DFT results

a-SiO₂ slab with 4.1 surface OH per nm², reaction OH* + PhCOOH → C7H5O2* + H2O (PhCOOH = benzoic acid), lateral cell area 1.45 nm², under 10 Pa of gas
functional: transition-state theory on HSE06-D3(BJ)//r²SCAN+rVV10
remark: not checked against measurements; one patch of a glass that a learned potential made; the slab has a lower form; with estimated vibrations
Arrhenius activation energy of desorption of the gaseous product (250 °C): 0.56 eV
log10 of the rate constant of desorption of the gaseous product in s⁻¹ (250 °C): 10.0